Computed values

crystal, symmetry, functional, energy separation between the two highest valence bands [eV]
Ba2Pd(AsO4)2, C2/m, r2SCAN, 0.17
hexagonal WTeSe, No. 187, r2SCAN+rVV10, 0.68
monoclinic Na2SbBr5, No. 5, r2SCAN+rVV10, 0.64
trigonal Rb3Bi2Cl9, No. 150, r2SCAN+rVV10, 0.94
orthorhombic Ba5P2OSe, No. 36, r2SCAN+rVV10, 0.04
triclinic C7H8O2S, No. 2, r2SCAN+rVV10, 0.28
triclinic C10H10ClFN2OS, No. 2, r2SCAN+rVV10, 0.00
monoclinic Mg3SeS2, No. 9, r2SCAN, 0.01
trigonal Ca3C3Se, No. 156, r2SCAN, 0.00
orthorhombic LiNdP4N8, No. 62, r2SCAN, 0.00
Li3ErY2Te6, C2/m, r2SCAN+rVV10, 0.00
AlAsO4, C2221, r2SCAN, 0.26
rhombohedral Lu2(SO4)3, No. 167, r2SCAN, 0.00
monoclinic Rb2Ca2O3, No. 14, r2SCAN, 0.00
monoclinic BaBe(PO4)F, No. 9, r2SCAN, 0.00
K3Sn(HF2)F6, C2/c, r2SCAN, 0.01
monoclinic AgZrO(PO4), No. 15, r2SCAN, 0.00
monoclinic TlCuTc2O8, No. 12, r2SCAN, 0.34
Na2PbGeCl6, R3, r2SCAN+rVV10, 0.85
trigonal RaMg2As2, No. 164, r2SCAN+rVV10, 0.00
C16H19BrO3S, P-1, r2SCAN+rVV10, 0.21
monoclinic SbP3Se9, No. 9, r2SCAN+rVV10, 0.00
Fr4BrCl3, Cmmm, r2SCAN+rVV10, 0.00
trigonal Sr3Ga3Ge2TaO14, No. 150, r2SCAN, 0.00